{"formula": "C2Ge17Si", "sg": "Cm", "case": "middle impurity pair", "xc": "DFT-r2SCAN", "d_min(Si–Si) [angstrom]": 3.277}